DFT results

rutile TiO2 (P42/mnm)
functional: LDA
formation energy: -3.4 eV per atom
observed: formation enthalpy -218 kcal/mol (rutile)

YNi3B2 (P6/mmm)
functional: RPA@r2SCAN
formation energy: -0.4 eV per atom

Zn2Cd3S3Te2 (I-4m2)
functional: PBEsol
formation energy: -0.5 eV per atom

La6Al2O (Fm-3m)
functional: MACE-MPA-0 (machine-learned potential)
formation energy: -0.8 eV per atom

GaInSbAs (Pmm2)
functional: r²SCAN
formation energy: -0.3 eV per atom

Ti7Ag (Fm-3m)
functional: MACE-MPA-0 (machine-learned potential)
formation energy: 0.1 eV per atom

Ti2Rh2Co2ZnAl (P-4m2)
functional: WC
remark: doubtful: it includes the strain energy of another functional's geometry
formation energy: -0.7 eV per atom

C5H4N2O3Te2 (P-1)
functional: r2SCAN+D3(BJ)
formation energy: -0.3 eV per atom

AlLi2BSe4 (I-4)
functional: HSE06
formation energy: -0.9 eV per atom

Pb2Cu2CoO2S2 (I4/mmm)
functional: MS0
remark: doubtful: it includes the strain energy of another functional's geometry
formation energy: -0.5 eV per atom

CoRh4Zr5 (P4/mmm)
functional: r²SCAN
remark: doubtful: it includes the strain energy of another functional's geometry
formation energy: -0.7 eV per atom

Pt3Ru (Pm-3m)
functional: r²SCAN
formation energy: 0.1 eV per atom

Hf2ZrCo9 (R-3m)
functional: PBEsol
formation energy: -0.3 eV per atom

Ni7PdPtFe3 (Fmmm)
functional: PET-OMat-S (machine-learned potential)
formation energy: -0.1 eV per atom

AlGa2Sb3 (F222)
functional: HSE06
remark: doubtful: it includes the strain energy of another functional's geometry
formation energy: 0.0 eV per atom

Zn6Te5O (I222)
functional: r²SCAN
formation energy: -0.5 eV per atom

PtNb2Zr3 (Cmmm)
functional: SG4
remark: doubtful: it includes the strain energy of another functional's geometry
formation energy: -0.3 eV per atom

Mg3HgSe2Te2 (Amm2)
functional: GAM
remark: doubtful: it includes the strain energy of another functional's geometry
formation energy: -0.4 eV per atom

Ta2Ti2Se7Te (Pm)
functional: rev-vdW-DF2
formation energy: -0.9 eV per atom

NbZrCAs (P3m1)
functional: r²SCAN
formation energy: -1.0 eV per atom

BiCu2In2Sb (P-4m2)
functional: HSE06
remark: doubtful: it includes the strain energy of another functional's geometry
formation energy: 0.0 eV per atom

ilmenite-type ZnSnO3 (R-3)
functional: r²SCAN
formation energy: -1.8 eV per atom

Pd5Ir4 (I4/mmm)
functional: PET-OMat-S (machine-learned potential)
formation energy: 0.2 eV per atom

SnCuAu2 (Fm-3m)
functional: SevenNet-0 (machine-learned potential)
formation energy: 0.0 eV per atom